Computed values

compound, symmetry, method, result
Sn₇Gd₃, "Cmmm, no. 65", r2SCAN, worst-axis resistivity scaling figure of merit ρ_0 × λ 46.6 ×10⁻¹⁶ Ω m²
FeRaO₂Br, "Cmcm, no. 63", r²SCAN+U, cell volume per atom 23.5 Å^3/atom
Cu₂CeGe₂, "I4/mmm, no. 139", r2SCAN, reflectance at a wavelength of 450 nm 49 %; reflectance at a wavelength of 550 nm 50 %; reflectance at a wavelength of 633 nm 53 %; reflectance at a wavelength of 650 nm 54 %
InHg₂TlF₈, "P1̄, no. 2", r²SCAN shifted to the HSE06 gap, refractive index n at 31° from [100] (λ = 589 nm) 1.77; refractive index at 589 nm for light polarized at 47° to b 1.79; index of refraction at 589 nm for light polarized 49° from the c-axis 1.86
MnNaRbI₄, "P2₁/m, no. 11", r²SCAN+U+rVV10, shortest Mn–I bond length 2.68 Å; shortest Na–I bond length 3.14 Å; shortest Rb–I bond length 3.54 Å
Zn₃CoSc₈, "P6₃mc, no. 186", r2SCAN, average QTAIM atomic volume of Sc 13.7 Å3; average QTAIM atomic volume of Co 31.9 Å3; average QTAIM atomic volume of Zn 33.1 Å3
NdCeH₂Br₄, "P6̄m2, no. 187", r²SCAN+rVV10, occupation n_5d per Ce atom 1.8; occupation n_4f per Ce atom 1.2; occupied Ce 4f band centre relative to the VBM -0.32 eV; occupation n_5d per Nd atom 1.9; occupation n_1s per H atom 1.2; occupied H 1s band centre relative to the VBM -3.54 eV
Ga₉Pd₄Sc₁₁, "Cmmm, no. 65", r2SCAN, μ_0M 0.009 T; electron spin polarisation at ε_F 2 %